| compound | case | functional | remark | result |
|---|---|---|---|---|
| pristine β-Si3N4(0001) | C atom (in C6H18N3Si; bonded to 2 H and N, and to Si of the surface) of reacted SiH(NMe2)3 (split into C6H18N3Si (on N and Si) and H (on N)), coverage 0.67 per nm² | r2SCAN on r2SCAN+rVV10 geometries | the surface is metastable, as it has a lower form; other products may be lower | Bader charge of C (ground state) -0.25 e; Bader charge of C (with the core hole, counting its charge) -0.98 e; adsorbate's gain of Bader electrons with the core hole (which overstates the charge transfer) 0.24 |
| fluorinated (-111) facet of m-HfO2 (θ_F = 18.3 nm⁻²) | C atom (bonded to O and Co; C-O 1.17 Å, C-Co 1.72 Å) of intact adsorbed dicobalt hexacarbonyl tert-butylacetylene, coverage 0.76 per nm² | r2SCAN on r2SCAN+rVV10 geometries | the surface is metastable, as it has a lower form; a bond of the surface opens; less sure, as electrons probably drifted into a level that the hole pulls down | Bader charge of C (with the core hole, counting its charge) 0.36 e; adsorbate's gain of Bader electrons with the core hole (which overstates the charge transfer) 0.06 |
| Ru(0001), with a full layer of H in fcc hollows | C atom (in a molecule with no bond to the surface; bonded to 2 H, N and C; one of 2 alike) of intact adsorbed SiMe3(NEt2), coverage 0.99 per nm² | r2SCAN on r2SCAN+rVV10 geometries | at best metastable, as a reacted form is lower | Bader charge of C (ground state) 0.40 e; Bader charge of C (with the core hole, counting its charge) -0.73 e; adsorbate's gain of Bader electrons with the core hole (which overstates the charge transfer) 0.26; range of the initial-state C 1s shifts over the like atoms (highest less lowest) 0.06 eV |
| (0001)-oriented α-Al2O3 with its surface hydroxylated to 15.3 bridging OH per nm² | C atom (in a molecule with no bond to the surface; bonded to N and 2 C; C-N 1.37 Å, C-C 1.40 to 1.41 Å) of intact adsorbed benzotriazole, coverage 0.73 per nm² | r2SCAN on r2SCAN+rVV10 geometries | - | Bader charge of C (ground state) 0.39 e; Bader charge of C (with the core hole, counting its charge) -0.84 e; adsorbate's gain of Bader electrons with the core hole (which overstates the charge transfer) 0.09 |
| silylated SiO2 (α-cristobalite, (101) face) with 2.4 –OSi(CH₃)₃ and 2.4 residual OH per nm² | C atom (in a molecule with no bond to the surface; bonded to 3 H and O; C-O 1.39 Å; one of 3 alike) of intact adsorbed Hf(OMe)4, coverage 0.61 per nm² | r2SCAN on r2SCAN+rVV10 geometries | one of several forms of this termination | Bader charge of C (ground state) 0.56 e; Bader charge of C (with the core hole, counting its charge) -0.50 e; adsorbate's gain of Bader electrons with the core hole (which overstates the charge transfer) 0.05; range of the initial-state C 1s shifts over the like atoms (highest less lowest) 0.08 eV |
| (0001) face of wurtzite-structure ZnO after hydroxylation, carrying 5.6 OH bridges per nm² | C atom (in C2H6InO; bonded to 2 H, C and In) of the adsorbed product of the step O-InEt2* + H2O → O-InEt(OH)* + C2H6 (earlier: InEt3 binds at O-H and loses Et as C2H6), coverage 0.92 per nm² | r2SCAN on r2SCAN+rVV10 geometries | the slab has an unscreened polarization field; the product may have lower forms | Bader charge of C (ground state) -0.26 e; Bader charge of C (with the core hole, counting its charge) -1.14 e; adsorbate's gain of Bader electrons with the core hole (which overstates the charge transfer) 0.28 |